Computed values

Formula, Case, Functional, Remark, ΔBE(N 1s) vs. N bonded to 2 C and Si in SiH(NMe2)3(g) [eV]
"HfO2(-111) (monoclinic, clean surface)", "N atom (in C4H13N2Si; bonded to 2 C and Si, and to Hf of the surface; one of 2 alike) of the adsorbed product of the step SiH(NMe2)3 → SiH(NMe2)2* + NMe2*, at a coverage of 0.76/nm²", PBEsol ΔSCF on r2SCAN+rVV10 geometries, not checked against measurements; the product may have lower forms, 1.14